r²SCAN predicts that silver in place of an copper atom in amorphous Cu50Ta50 (mean over sites) (remark: this method missed its lab check; a learned potential made the glass; only 2 sites gave a value; sites were chosen for an easy hop of the host's atom) has a Q − Q_self for the vacancy hop, with Cu as the self-diffusing atom (barrier difference less binding) of -0.39 eV.
PBEsol on r2SCAN geometries gives tantalum in place of an copper atom in amorphous Cu50Ta50 (mean over sites) (remark: the same calculation in r2SCAN missed its lab check; a learned potential made the glass; only 1 site gave a value; sites were chosen for an easy hop of the host's atom) a Q − Q_self for the vacancy hop, with Cu as the self-diffusing atom (barrier difference less binding) of -0.29 eV.
PBEsol on r2SCAN geometries gives molybdenum in place of an copper atom in amorphous Cu50Zr50 (mean over sites) (remark: the same calculation in r2SCAN missed its lab check; a learned potential made the glass; some hops end in hardly any well; some hops differ from the host atom's; only 1 site gave a value; sites were chosen for an easy hop of the host's atom) a Q − Q_self for the vacancy hop, with Cu as the self-diffusing atom (barrier difference less binding) of -0.51 eV.
PBEsol on r2SCAN geometries predicts that titanium in place of an copper atom in amorphous Cu50Ta50 (mean over sites) (remark: the same calculation in r2SCAN missed its lab check; a learned potential made the glass; only 1 site gave a value; sites were chosen for an easy hop of the host's atom) has a Q − Q_self for the vacancy hop, with Cu as the self-diffusing atom (barrier difference less binding) of -0.37 eV.
r²SCAN gives tungsten in place of an copper atom in amorphous Cu50Ta50 (mean over sites) (remark: this method missed its lab check; a learned potential made the glass; only 1 site gave a value; sites were chosen for an easy hop of the host's atom) a Q − Q_self for the vacancy hop, with Cu as the self-diffusing atom (barrier difference less binding) of 0.20 eV.
PBEsol on r2SCAN geometries predicts that Na on Cu's site in amorphous Cu50Ta50 (mean over sites) (remark: the same calculation in r2SCAN missed its lab check; a learned potential made the glass; only 1 site gave a value; sites were chosen for an easy hop of the host's atom) has a Q − Q_self for the vacancy hop, with Cu as the self-diffusing atom (barrier difference less binding) of -0.54 eV.